DFT results

r²SCAN and r²SCAN+rVV10 run on gamma-indium(III) selenide (P6_1) finished: largest component of the Pockels tensor = 3.52 pm/V, largest EO figure of merit n³r = 61.1 pm/V, highest n³r normalized by the relative permittivity in the field direction = 3.22 pm/V
r²SCAN and r²SCAN+rVV10 run on MgGa2SnAs4 (I-42m) finished: largest component of the Pockels tensor = 3.26 pm/V, largest EO figure of merit n³r = 119 pm/V, highest n³r normalized by the relative permittivity in the field direction = 8.93 pm/V